Simulation summary

CHCH2CCCHCHC adsorbed on Ir(211) by rev-vdW-DF2 -> nearest-neighbour C_ads–Ir_surf distance 1.99 Å, length of the longest C-C bond within the adsorbed species 1.54 Å